Computed values

At the HSE06 ΔSCF on r²SCAN+rVV10 geometries level, a Br atom (bonded to Hf of the surface) of reacted HBr (split into Br (on Hf) and H (on O)) on (001) facet of monoclinic-phase HfO2, fluorinated to 7.6 bridging F per nm² (adsorbed at a surface density of 0.95 × 10¹⁴ per cm²) (remark: not checked against measurements; one of several forms of this termination; the surface is metastable, as it has a lower form; other products may be lower) shows a core-level Br 3d5/2 binding-energy shift (relative to Br bonded to H in gaseous HBr) of -3.42 eV.

At the harmonic transition-state theory on rev-vdW-DF2 level, the reaction Ni(C2H4)Cl* → NiCl* + C2H4* on Al-terminated Ni2Al3(10-11) (remark: this method missed its lab check on barriers; the barrier may be too low, as DFT didn't follow the whole path) shows a log10 of the backward rate constant in s⁻¹ (300 °C, per site at unit coverages) of 3.1.

According to PBEsol ΔSCF on HSE06+D3(BJ) geometries, a Hf atom (bonded to 6 O at 1.96 to 2.23 Å; 4.9 Å from the defect's centre; 2.9 Å into the amorphous HfO2 from the interface) at interstitial H (charge +1; 1.7 Å into the amorphous HfO2 from the interface) in a stack of amorphous HfO2 on monolayer WSe2 (remark: atoms' shifts narrowly missed their lab check; one small model of the interface; includes a wider rearrangement of the stack; the frozen core made Hf's shifts 21% too large in test molecules) has a core-level Hf 4f binding-energy shift (relative to the same atom without the defect) of 0.08 eV, an initial-state part of the Hf 4f shift (relative to the same atom without the defect) of 0.09 eV and a final-state (screening) part of the Hf 4f shift (relative to the same atom without the defect) of -0.01 eV.

At the r2SCAN meta-GGA level, an In atom (bonded to 5 O; 2.63 Å from the defect) at interstitial H (charge -1; as a hydroxyl; nearest metals Zn at 2.3 Å, In at 2.6 Å, In at 2.6 Å, Zn at 2.9 Å and In at 3.0 Å) in amorphous InGaZnO_x (In/Ga/Zn molar ratio 4/1/1) (remark: not checked against measurements; a learned potential made the glass; it may ionize in a larger cell; metals trap two of the electrons, and in HSE06 such forms are almost never as stable as charge +1; without the cell's charged background, about 0.2 eV higher per unit of positive charge; with the core hole its sign may differ) shows an initial-state In 1s binding-energy shift (relative to its element's mean in the defect-free film) of 0.06 eV and an initial-state In 1s binding-energy shift (relative to the same atom without the defect) of 0.20 eV.

According to LAK on r²SCAN geometries, an In atom (bonded to 5 O; 3.37 Å from the defect) at an O vacancy holding two H (charge 0; as two H on metals; the missing O was bonded to 2 In and 2 Ga; nearest metals Ga at 2.2 Å, In at 2.3 Å, In at 2.4 Å, Ga at 2.5 Å and In at 3.4 Å) in amorphous In-Ga-Zn oxide (In:Ga:Zn = 2:3:1) (remark: such values missed their lab check, which had only other elements; a learned potential made the glass) has a quadrupole coupling C_Q of ¹¹⁵In of 233 MHz.

According to rev-vdW-DF2//r²SCAN+rVV10, the reaction O-H* + WCl6 → O-WCl5* + HCl (first ligand exchange) on hydroxylated α-Al2O3(0001) surface bearing 15.3 bridging OH per nm² (A_cell = 1.37 nm²) (remark: r2SCAN+rVV10 missed its lab check on barriers; a higher saddle may lie on the way; other bonds change too; the saddle covers only a later part of the step) has an overall barrier (largest rise from any state to a later one, desorption included) of 0.50 eV.

At the r2SCAN meta-GGA level, a Zn atom (bonded to 3 O; 3.36 Å from the defect) at an O vacancy holding one H (charge -1; as H on metal; the missing O was bonded to 2 In and 2 Zn; nearest metals Zn at 1.7 Å, In at 2.2 Å, Zn at 2.3 Å, In at 2.6 Å and Zn at 3.7 Å) in amorphous InGaZnO_x (In/Ga/Zn molar ratio 3/1/1) (remark: such values missed their lab check; a learned potential made the glass; it may ionize in a larger cell; metals trap two of the electrons, and in HSE06 such forms are almost never as stable as charge +1) shows a quadrupole coupling C_Q of ⁶⁷Zn of 45.9 MHz and a field-gradient asymmetry η of 0.23.

At the rev-vdW-DF2 level, Ru(acac)2(CO)2 adsorbed on Ru(10-15) precovered with 5.9 NH per nm² (1.69 nm² cell, acac: acetylacetonate) (remark: the search may have missed a lower arrangement of the layer) shows a longest Ru-C bond length within the adsorbate of 1.96 Å.

At the r²SCAN+rVV10 level, a T-phase (P4mm) PbZr0.5Ti0.5O3 (001) layer between two grounded Ir (001) contacts (16 cation planes thick, ending in (Zr,Ti)O2 below and PbO above, ordered alloy, fcc Ir strained to fit the film, abrupt single-domain model, polarized away from the top interface, planes counted from the interface that the polarization points away from) (remark: not checked against measurements) shows an out-of-plane polar cation-anion offset in cation plane 1 of 0.53 Å, an out-of-plane polar cation-anion offset in cation plane 2 of 0.29 Å, an out-of-plane polar cation-anion offset in cation plane 3 of 0.41 Å, an out-of-plane polar cation-anion offset in cation plane 4 of 0.31 Å, an out-of-plane polar cation-anion offset in cation plane 5 of 0.41 Å and an out-of-plane polar cation-anion offset in cation plane 6 of 0.31 Å.

According to optB88-vdW on rev-vdW-DF2 geometries, an ordered monolayer of C6H6O (R-OH → RO* + H*, R = phenyl, H* on a surface anion) on pristine m-ZrO2(-111) (packing density 4.51 molecules/nm², 2 per supercell) (remark: not checked against measurements) has a reaction energy per molecule (from the uncoated surface and the gas, negative if favourable) of -1.71 eV.

According to HSE06 ΔSCF on r²SCAN+rVV10 geometries, a surface Y atom (bonded to 5 O, and to Cl of the adsorbate; 1.4 Å below the adsorbate-free surface's top heavy atom) beside reacted MoO2Cl2 (split into ClMoO2 (on O and Y) and Cl (on Y)) on Y2O3(111) (bixbyite, fluorinated, bridging F at 3.1 nm⁻²) (adsorbed at a surface density of 0.52 × 10¹⁴ per cm²) (remark: its lab check passed, but had no case like this; its calibration, in a metal, may not carry over; other products may be lower; less sure for a transition metal in a compound) has a core-level Y 3d5/2 binding energy (from the vacuum level of the adsorbate-free surface, calibrated to one measured line) of 161.50 eV.

At the r²SCAN+rVV10 level, Re_Cd in zincblende CdTe (remark: this charge state isn't settled) shows a distance from the Re atom to its nearest neighbour, Te (charge +2) of 2.59 Å and a displacement of the Re atom from the lattice site (charge +2) of 0.03 Å.